Simulation summary

TiVWN$_3$(010) surface (space group Amm2, No. 38) (8.5 Å thin film) was studied in DFT (LDA), where its work function equals 4.09 eV.